Computed values

## monoclinic zirconium(IV) oxide, Cl(O)-H(i) pair, charge +2, on the O site with 3 Zr at 2.05 to 2.16 Å, atom: Zr with 6 O at 2.04 to 2.27 Å and 1 Cl at 2.68 Å, 2.7 Å from the defect
r²SCAN ΔSCF results
remark: such values missed their lab check, which had only other elements
binding-energy shift of the Zr 3d photoemission peak from its position in the defect-free material: 0.52 eV
Zr 3d BE shift due to initial-state effects, relative to the perfect lattice: 0.58 eV
screening contribution to the Zr 3d binding-energy shift with respect to the pristine crystal: -0.06 eV